Calculated properties

With HSE12, we obtain for the (100) surface of TiAgAl2 [I-4m2] (3.9 Å film) (remark: doubtful: it includes the strain energy of another functional's geometry) a surface energy γ of 1.69 J/m2.

With GGA-PBEsol, we obtain for SrMg3La2 [P4/mmm] (remark: without LO-TO splitting) a maximum zone-center phonon frequency (no LO-TO splitting) of 204 cm-1.